Computed values

Calculations on one impact of a neutral 15 eV Ar atom on Cl/Si(100) at a coverage of 10.2 atoms/nm² (starting from the clean p(2×2) buckled-dimer surface) (incidence angle 0° from the normal, aiming point displaced 0.1 Å from the centre of the widest gap between the outermost atoms, closest approach of the incident line 0.29 Å to Cl 1.1 Å down and 0.60 Å to Si 3.0 Å down from the top, substrate temperature 0 K) with r2SCAN molecular dynamics (remark: one trajectory, not a mean) yield a max. Ar depth relative to the highest host atom (positive below, negative above) of -0.23 angstrom, a shortest distance reached between the projectile and any chlorine atom of 1.79 angstrom, a largest recoil energy imparted to any one silicon atom of the target of 4.44 eV and a largest recoil energy imparted to any one chlorine atom of the target of 7.13 eV.
Calculations on one impact of a neutral 15 eV Ar atom on Cl/Si0.5Ge0.5(100)-(2×1) at a coverage of 1 Cl per dimer atom (θ = 0°, impact point 0.1 Å from the centre of the largest gap among the topmost atoms, trajectory 1.85 Å from Ge 1.2 Å beneath the top and 0.23 Å from Ge 2.5 Å beneath the top, T = 0 K) with r2SCAN molecular dynamics (remark: one trajectory, not a mean) yield a max. Ar depth relative to the highest host atom (positive below, negative above) of 0.91 angstrom, a shortest distance reached between the projectile and any chlorine atom of 2.67 angstrom, a shortest distance reached between the projectile and any germanium atom of 1.85 angstrom, a shortest distance reached between the projectile and any silicon atom of 3.30 angstrom, a largest recoil energy imparted to any one silicon atom of the target of 0.36 eV and a largest recoil energy imparted to any one germanium atom of the target of 3.65 eV.
Calculations on one impact of a neutral 25 eV Ar atom on Mo(110), with half a layer of O in threefold hollows (2×1) (incident along the normal, aimed at a point 0.1 Å from the middle of the widest gap between the top atoms, on a line that passes 1.57 Å from Mo 0.1 Å below the top and 1.60 Å from Mo 0.1 Å below the top, slab at 0 K) with r2SCAN molecular dynamics (remark: one trajectory, not a mean) yield a max. Ar depth relative to the highest host atom (positive below, negative above) of -0.12 angstrom, a shortest distance reached between the projectile and any molybdenum atom of 1.81 angstrom, a shortest distance reached between the projectile and any oxygen atom of 2.66 angstrom, a largest recoil energy imparted to any one molybdenum atom of the target of 4.79 eV and a largest recoil energy imparted to any one oxygen atom of the target of 0.37 eV.
Calculations on one impact of a neutral 35 eV Ar atom on bare TiN(100) (incident along the normal, aimed at a point 0.1 Å from the highest Ti atom, on a line that passes 0.10 Å from Ti 0.2 Å below the top and 0.10 Å from N 2.2 Å below the top, slab at 0 K) with r2SCAN molecular dynamics (remark: one trajectory, not a mean) yield a max. Ar depth relative to the highest host atom (positive below, negative above) of -1.02 angstrom, a shortest distance reached between the projectile and any nitrogen atom of 2.30 angstrom, a shortest distance reached between the projectile and any titanium atom of 1.43 angstrom, a largest recoil energy imparted to any one titanium atom of the target of 20.93 eV and a largest recoil energy imparted to any one nitrogen atom of the target of 5.76 eV.